Computed values

compound	system	method	quadrupole coupling eQVzz/h of ⁹¹Zr [MHz]	field-gradient asymmetry η	net spin on the atom (in its Voronoi cell) [electrons]	net p spin on the atom (in its PAW sphere) [electrons]
baddeleyite (zirconium oxide)	Sc incorporated on the Zr sublattice neighboring an O vacancy (Sc_{Zr}–V_{O}), charge +2, spin 1/2, on the O site with 3 Zr at a mean 2.09 Å, about C1 symmetry, nucleus: Zr with 7 O at 2.04 to 2.28 Å, 4.66 Å from the atom with the most spin	HSE06 hybrid DFT	-25.2	0.43	0.002	0.001